Ga2Mo3N6 (P63/mcm)
functional: DFT (r2SCAN)
mass density: 7.62 g cm⁻³
cohesion energy: 5.14 eV per atom
density of states at the Fermi level: 0.03 per eV per atom